DFT results

Within r2SCAN+rVV10 shifted to the HSE06 gap, Li2BaTiSe4 (I-42m) is found to have a calculated absorption onset relative to the band gap of 0.06 eV, a direct-transition absorption onset at α = 10 × 10⁴ cm⁻¹ of 3.07 eV, a direct contribution to the absorption coefficient at 589 nm of 0.00 per μm and an ideal solar conversion efficiency of a 0.5 micron thick PV cell without phonon-assisted absorption of 10.5 %.

Within r2SCAN+rVV10 shifted to the HSE06 gap, NaEuCl4 (P2/c) is found to have a calculated absorption onset relative to the band gap of 0.11 eV, a direct-transition absorption onset at α = 10 × 10⁴ cm⁻¹ of 2.21 eV, a direct contribution to the absorption coefficient at 589 nm of 2.8 per μm and an ideal solar conversion efficiency of a 0.5 micron thick PV cell without phonon-assisted absorption of 20.9 %.

BaW(PO4)2 (C2/m) was studied in r2SCAN+U shifted to the HSE06 gap, where its calculated absorption onset relative to the band gap equals 1.80 eV, its direct-transition absorption onset at α = 10 × 10⁴ cm⁻¹ equals 4.39 eV, its direct contribution to the absorption coefficient at 589 nm equals 0.047 per μm and its ideal solar conversion efficiency of a 0.5 micron thick PV cell without phonon-assisted absorption equals 1.7 %.

LuBi2O4Cl (P4/mmm) was studied in r2SCAN shifted to the HSE06 gap, where its calculated absorption onset relative to the band gap equals 0.44 eV, its direct-transition absorption onset at α = 10 × 10⁴ cm⁻¹ equals 4.65 eV, its direct contribution to the absorption coefficient at 589 nm equals 0.00 per μm and its ideal solar conversion efficiency of a 0.5 micron thick PV cell without phonon-assisted absorption equals 4.6 %.

Within r2SCAN+rVV10 shifted to the HSE06 gap, Cs3Pr2TbTe6 (C2/m) (remark: 4f levels left out) is found to have a calculated absorption onset relative to the band gap of 0.73 eV, a direct-transition absorption onset at α = 10 × 10⁴ cm⁻¹ of 2.72 eV, a direct contribution to the absorption coefficient at 589 nm of 0.00 per μm and an ideal solar conversion efficiency of a 0.5 micron thick PV cell without phonon-assisted absorption of 7.2 %.

Within r2SCAN shifted to the HSE06 gap, HgGa4P4Se (R3m) is found to have a calculated absorption onset relative to the band gap of 0.13 eV, a direct-transition absorption onset at α = 10 × 10⁴ cm⁻¹ of 2.62 eV, a direct contribution to the absorption coefficient at 589 nm of 2.1 per μm and an ideal solar conversion efficiency of a 0.5 micron thick PV cell without phonon-assisted absorption of 24.7 %.

Within r2SCAN+rVV10 shifted to the HSE06 gap, Ra3PoSe2 (P-3m1) is found to have a calculated absorption onset relative to the band gap of 0.15 eV, a direct-transition absorption onset at α = 10 × 10⁴ cm⁻¹ of 2.94 eV, a direct contribution to the absorption coefficient at 589 nm of 0.00 per μm and an ideal solar conversion efficiency of a 0.5 micron thick PV cell without phonon-assisted absorption of 11.7 %.

Cu2InGaTe2Se2 (C2) was studied in r2SCAN+rVV10 shifted to the HSE06 gap, where its calculated absorption onset relative to the band gap equals 0.05 eV, its direct-transition absorption onset at α = 10 × 10⁴ cm⁻¹ equals 2.12 eV, its direct contribution to the absorption coefficient at 589 nm equals 9.7 per μm and its ideal solar conversion efficiency of a 0.5 micron thick PV cell without phonon-assisted absorption equals 29.5 %.

Within r2SCAN shifted to the HSE06 gap, Na4CuAgAs2 (C2/m) is found to have a calculated absorption onset relative to the band gap of 0.28 eV, a direct-transition absorption onset at α = 10 × 10⁴ cm⁻¹ of 1.74 eV, a direct contribution to the absorption coefficient at 589 nm of 29 per μm and an ideal solar conversion efficiency of a 0.5 micron thick PV cell without phonon-assisted absorption of 27.7 %.

Within r2SCAN shifted to the HSE06 gap, TlCuCl2F (I4/mcm) is found to have a calculated absorption onset relative to the band gap of 0.49 eV, a direct-transition absorption onset at α = 10 × 10⁴ cm⁻¹ of 2.82 eV, a direct contribution to the absorption coefficient at 589 nm of 0.00 per μm and an ideal solar conversion efficiency of a 0.5 micron thick PV cell without phonon-assisted absorption of 8.2 %.

Within r2SCAN shifted to the HSE06 gap, Cu2GaRuO4 (P-3m1) is found to have a calculated absorption onset relative to the band gap of 0.18 eV, a direct-transition absorption onset at α = 10 × 10⁴ cm⁻¹ of 2.05 eV, a direct contribution to the absorption coefficient at 589 nm of 13 per μm and an ideal solar conversion efficiency of a 0.5 micron thick PV cell without phonon-assisted absorption of 23.5 %.

Sr2ZnIrO6 (P-1) was studied in r2SCAN shifted to the HSE06 gap, where its calculated absorption onset relative to the band gap equals 0.38 eV, its direct-transition absorption onset at α = 10 × 10⁴ cm⁻¹ equals 2.38 eV, its direct contribution to the absorption coefficient at 589 nm equals 0.93 per μm and its ideal solar conversion efficiency of a 0.5 micron thick PV cell without phonon-assisted absorption equals 15.9 %.

Within r2SCAN+rVV10 shifted to the HSE06 gap, C20H14OS (P2_1/m) is found to have a calculated absorption onset relative to the band gap of 0.02 eV, a direct-transition absorption onset at α = 10 × 10⁴ cm⁻¹ of 2.26 eV, a direct contribution to the absorption coefficient at 589 nm of 1.1 per μm and an ideal solar conversion efficiency of a 0.5 micron thick PV cell without phonon-assisted absorption of 23.5 %.

TlSbO2 (C2/c) was studied in r2SCAN+rVV10 shifted to the HSE06 gap, where its calculated absorption onset relative to the band gap equals 1.50 eV, its direct-transition absorption onset at α = 10 × 10⁴ cm⁻¹ equals 3.69 eV, its direct contribution to the absorption coefficient at 589 nm equals 0.00 per μm and its ideal solar conversion efficiency of a 0.5 micron thick PV cell without phonon-assisted absorption equals 1.3 %.

TlNdS2 (R-3m) was studied in r2SCAN+rVV10 shifted to the HSE06 gap (remark: 4f levels left out), where its calculated absorption onset relative to the band gap equals 0.91 eV, its direct-transition absorption onset at α = 10 × 10⁴ cm⁻¹ equals 3.89 eV, its direct contribution to the absorption coefficient at 589 nm equals 0.00 per μm and its ideal solar conversion efficiency of a 0.5 micron thick PV cell without phonon-assisted absorption equals 2.6 %.

LaMg2MnH8 (P-3m1) was studied in r2SCAN shifted to the HSE06 gap, where its calculated absorption onset relative to the band gap equals 0.69 eV, its direct-transition absorption onset at α = 10 × 10⁴ cm⁻¹ equals 2.97 eV, its direct contribution to the absorption coefficient at 589 nm equals 0.00 per μm and its ideal solar conversion efficiency of a 0.5 micron thick PV cell without phonon-assisted absorption equals 6.1 %.